rhombohedral cobalt nickel silicide CoNi3Si4 (R3), (0001) plane strained biaxially by -1.5% by GGA-PBEsol -> density of states within about 0.2 eV of the Fermi energy 0.269 states/eV per atom, E_strained − E_unstrained 5.547 meV per atom, ⟨σ∥⟩ (tension positive) -5.474 GPa
cubic intermetallic AuZn (Pm-3m), at the lattice parameters of AuCd by DFT-LDA -> density of states within about 0.2 eV of the Fermi energy 0.256 states/eV per atom, average Fermi velocity 14.59 10⁵ m/s
rhombohedral intermetallic NiMn (R-3m) by vdW-DF2 (remark: doubtful: it relaxed to a cell whose proportions differ from the given one's by over 8%) -> density of states within about 0.2 eV of the Fermi energy 0.900 states/eV per atom, average Fermi velocity 3.539 10⁵ m/s, spin polarisation in the vicinity of the Fermi level -48.39 %, largest local spin magnetic moment μ_spin 3.505 μB
hexagonal yttrium magnesium silicide YMg3Si2 (P6/mmm), at 1 gigapascals by GGA-PBEsol -> density of states within about 0.2 eV of the Fermi energy 0.452 states/eV per atom
tetragonal ruthenium nickel silicide RuNiSi4 (P4/mmm) by DFT-LDA -> density of states within about 0.2 eV of the Fermi energy 0.347 states/eV per atom
orthorhombic ZrNbSiGe (Pmmm) by PW91 -> density of states within about 0.2 eV of the Fermi energy 0.490 states/eV per atom
orthorhombic scandium tantalum gallium arsenide ScTaGa2As2 (F222), +1.5% biaxial (100) strain at constant perpendicular cell length by GGA-PBEsol -> density of states within about 0.2 eV of the Fermi energy 0.414 states/eV per atom, E_strained − E_unstrained 6.827 meV per atom, ⟨σ∥⟩ (tension positive) 4.295 GPa
hexagonal intermetallic LiHg3 (P6_3/mmc), (0001) plane strained biaxially by +3.6% by WC -> density of states within about 0.2 eV of the Fermi energy 0.277 states/eV per atom
rhombohedral tantalum niobium tungsten carbide Ta2NbWC3 (R3m), at 10 gigapascals by GGA-PBEsol -> density of states within about 0.2 eV of the Fermi energy 0.209 states/eV per atom
cubic Laves phase ZrNi2, at 6 gigapascals by r²SCAN -> density of states within about 0.2 eV of the Fermi energy 0.925 states/eV per atom
monoclinic lead cadmium selenide PbCdSe2 (Cm) by DFT-LDA -> density of states within about 0.2 eV of the Fermi energy 0.111 states/eV per atom
GeH (P42/mmc) by DFT-LDA -> density of states within about 0.2 eV of the Fermi energy 0.285 states/eV per atom, average Fermi velocity 11.41 10⁵ m/s